Computed values

We ran PBEsol on rescaled r2SCAN geometries on a suspended 0.57 nm diameter [111]-oriented nanowire of OsAl (space group Pm-3m, no. 221) (10-atom Al5Os5 repeat unit) (remark: this method missed its lab check on elements' work functions; partly reconstructed from the ideal cut) and found that its work function is 4.58 eV.
We ran rev-vdW-DF2 on P* on Al/Cu-terminated η2-CuAl(001) (b < c < a) (A = 1.23 nm²) (remark: the surface itself rearranges) and found that its work function (6.5 per nm²) is 5.10 eV and its mean Bader charge per adsorbate (6.5 per nm²) is -1.29 e.
When a free-standing (010) slab, 1.58 nm thick, of TiSi2 (space group Cmcm, no. 63) (11 atomic layers, Si termination top and bottom, bulk-truncated d12(Si–Ti) = 1.99 Å) is calculated with PBEsol on rescaled r2SCAN geometries (remark: this method missed its lab check on elements' work functions), the work function is 5.21 eV.
When a free-standing 0.81 nm thick (101) film of Al3Hf (space group I4/mmm) (D022 structure, 9 atomic layers, both faces Al-terminated and cut 0.90 Å above the next Al layer) is calculated with PBEsol on rescaled r2SCAN geometries (remark: this method missed its lab check on elements' work functions; partly reconstructed from the ideal cut), the work function is 4.11 eV.
When initially bare HfN(100), after adsorbing 14.7 F per nm² (0.81 nm² cell) is calculated with r2SCAN+rVV10 (remark: a rebuilt layer, which a real surface needn't reach; r2SCAN+rVV10's magnetism here may be an artefact), the work function is 5.76 eV and the change in work function from the unmodified surface is 3.31 eV.
When Ru(10-10) + 26.2 H/nm² (adsorbed on the bare surface) (cell area 0.92 nm²) is calculated with RPBE//r2SCAN+rVV10 (remark: r2SCAN+rVV10 missed its lab check on level shifts; r2SCAN+rVV10's magnetism here may be an artefact), the work function is 4.73 eV and the change in work function from the unmodified surface is 0.16 eV.
We ran PBEsol on rescaled r2SCAN geometries on a free-standing (11-20) slab, 1.13 nm thick, of MoP (space group P-6m2, no. 187) (slab of 7 atomic layers, ordered H adlayer (5.6 atoms/nm²) on the top surface) (remark: this method missed its lab check on elements' work functions) and found that its work function (mean of the top and bottom faces) is 4.76 eV.
We ran r2SCAN+rVV10 on ZrN(100) + 19.1 F/nm² (adsorbed on the bare surface) (cell area 0.84 nm²) (remark: a rebuilt layer, which a real surface needn't reach; the slab may be too thin) and found that its work function is 6.64 eV and its change in work function from the unmodified surface is 4.35 eV.
When a free-standing (111) slab, 1.19 nm thick, of Au (space group Fm-3m, no. 225) (slab of 5 atomic layers, ordered O adlayer (6.8 atoms/nm²) on the top surface) is calculated with RPBE on rescaled r2SCAN geometries (remark: this method missed its lab check on elements' work functions; partly reconstructed from the ideal cut), the work function (mean of the top and bottom faces) is 5.47 eV.
When a suspended 2.15 nm diameter [111]-oriented nanowire of Al3Sc (space group Pm-3m, no. 221) (151-atom Al113Sc38 repeat unit) is calculated with r²SCAN (remark: this method missed its lab check on elements' work functions), the work function is 3.81 eV.
We ran RPBE on rescaled r2SCAN geometries on a free-standing 0.58 nm diameter [100] nanowire of PtAl2 (space group Fm-3m) (9 atoms per repeat, as Al6Pt3) (remark: this method missed its lab check on elements' work functions; counted from a Fermi level inside its gap) and found that its work function is 4.19 eV.
We ran PBEsol on rescaled r2SCAN geometries on a free-standing 0.42 nm diameter [110] nanowire of TaN (space group Fm-3m) (4 atoms per repeat, as Ta2N2) (remark: this method missed its lab check on elements' work functions) and found that its work function is 4.12 eV.